Simulation summary

We ran r2SCAN ΔSCF on r2SCAN+rVV10 geometries on a surface Al atom (bonded to 3 O, and to Cl of the adsorbate; 0.4 Å above the adsorbate-free surface's top heavy atom; one of 2 alike) beside intact adsorbed AlMeCl2 on bare α-Al2O3 (0001) substrate (θ = 0.73 nm⁻²) (remark: its lab check passed, but had no case like this) and found that its Al 2p3/2 binding energy shift relative to the substrate peak is 0.40 eV, its Al 2p3/2 core-level shift excluding final-state screening, relative to the same line of the substrate is 0.11 eV and its final-state component of the Al 2p3/2 CLS (referenced to the substrate line) is 0.29 eV.